MACE-MPA-0 (machine-learned potential) run on HfOS (P213), (001) surface, 5.6 Å film finished: surface energy = 1.23 J/m2
rev-vdW-DF2 run on SnSSe (P63mc), sheet, 1 layer (remark: doubtful) finished: electron affinity = 5.66 eV
GGA-PBEsol run on (001) ordered K0.8Na0.2Cl surface (I4/m), 12.3 Å slab finished: ionization energy = 6.27 eV
DFT-LDA run on (11-20) Pb2PF surface (R-3m), 6.2 Å slab finished: density of states within about 0.2 eV of the Fermi level = 0.293 states/eV per atom
r2SCAN meta-GGA run on NaCl-type rubidium hydride, neutral rubidium vacancy, in the hydrogen-rich limit, using a cell of 32 atoms finished: defect formation energy = 2.72 eV
GGA-PBEsol run on W2GeSi3 (Cmmm), neutral H interstitial, 24-atom cell finished: largest shift of a host atom = 0.135 Å
GGA-PBE run on delafossite copper scandium oxide (R-3m), neutral copper vacancy, 28-atom supercell, elemental reference states finished: defect formation energy = 1.15 eV
non-SCC DFTB+LJ (tight binding) run on carbon (C) (Fmmm) finished: calculated band gap = 0.00 eV; vs experimental value: C (diamond, Fd-3m): band gap = 5.33 eV
GGA-PBE run on ordered Mg2Si0.5Ge0.5 (P4/mmm), neutral germanium vacancy, supercell size: 24 atoms (remark: doubtful: the moment doesn't fit the electron count, so bands are partly filled on this k-mesh) finished: calculated gap between filled and empty levels = 0.000 eV
r2SCAN meta-GGA run on ordered Mg0.5Zn0.5In2O4 (F-43m) finished: mean electron mass = 0.24 m_e
DFT-LDA run on (110) L10 NiFe surface, 5.3 Å slab finished: net moment = 1.74 μB/atom
DFT-LDA run on ordered GaP0.5As0.5 (R3m) finished: lattice constant a = 3.887 Å, lattice constant c = 38.08 Å, density = 4.906 g/cm³, mean distance to the nearest neighbour = 2.363 Å, shortest distance between two atoms = 2.334 Å
r2SCAN meta-GGA run on Sc4Y2O9 (R3), neutral scandium vacancy (5-fold site), supercell size: 60 atoms finished: mean outward shift of the defect site's first shell of neighbours = 0.351 Å, largest shift of a host atom = 1.359 Å
GGA-PBEsol run on Ta2VC3 (Immm) finished: density of states within about 0.2 eV of the Fermi level = 0.427 states/eV per atom
PBE+D3(BJ) run on WSeTe (P6_3mc), vanadium substitutional on tungsten, (0001)-oriented, in-plane biaxial strain of -1.5%, 1 of 8 sites doped (remark: doubtful) finished: net spin moment of the cell = 0.253 μB, largest spin moment on one atom = 0.102 μB
r2SCAN meta-GGA run on (100) ThCr2Si2-type BaPd2As2 surface, 6.8 Å slab (remark: doubtful: it includes the strain energy of another functional's geometry) finished: surface energy = 0.80 J/m2
EAM (force field) run on AgAl5 (P2/m) finished: shear modulus (Hill average) = 27.09 GPa, Young's modulus (Hill average) = 73.92 GPa
GGA-PBE run on GaNb4Se8 (F-43m), neutral Nb vacancy, 26-atom cell finished: density of states within about 0.4 eV of the Fermi level = 0.526 states/eV per atom
GGA-PBE run on (001) rock salt scandium mononitride surface (Fm-3m), 9.0 Å slab finished: ionization energy = 3.52 eV
DFT-LDA run on MgSn3O4 (Pmm2) finished: volume = 16.9 Å³/atom
PET-OMAD-S (machine-learned potential) run on TaGeSi (P3212), (0001) surface, 6.6 Å film finished: surface energy = 2.01 J/m2
GGA-PBE run on (11-20) ordered Hf0.5Ti0.5N surface (P-6m2), 7.6 Å slab finished: work function = 3.67 eV
PET-OMAD-S (machine-learned potential) run on Ti6BSi2 (P-62m) finished: energy of formation = -0.69 eV/atom
GGA-PBE run on ordered Hg0.125Zn0.875S (Pm) finished: calculated band gap = 1.38 eV
PBE+D3(BJ) run on GeSiCSn (R3m), arsenic substitutional on tin, sublattice concentration 1/7 finished: substitution energy = 1.62 eV
GGA-PBEsol run on ZnSiN2 (P3m1), (11-20) surface, 4.6 Å film finished: ionization energy = 5.62 eV
HSE06@PBE run on (11-20) ordered Ga0.5Al0.5N surface (P3m1), 7.9 Å slab finished: calculated band gap = 3.27 eV
rSCAN run on (010) CoCuSi2 surface (Pmn2_1), 10.4 Å slab finished: work function = 4.86 eV
GGA-PBE run on (001) bcc elemental iron surface (Im-3m), 11.2 Å slab (remark: doubtful: it includes the strain energy of another functional's geometry) finished: surface energy = 2.56 J/m2; vs experimental value: Fe (α (bcc), Im-3m): mean surface energy = 2.2 J/m²
DFT-LDA run on alpha-NaS (P-62m), (10-10) surface, 17.7 Å film (remark: doubtful: it includes the strain energy of another functional's geometry) finished: surface energy = 0.49 J/m2
PBE+D3(BJ) run on ordered W0.25Mo0.75S2 (Pmm2), arsenic substitutional on sulfur (site 3 of 4), sublattice concentration 1/16 finished: substitution energy = 2.10 eV
r2SCAN+D3(BJ) run on ZrSeS2 (Pm), 2D sheet, 1-layer slab (remark: doubtful) finished: electron affinity = 4.75 eV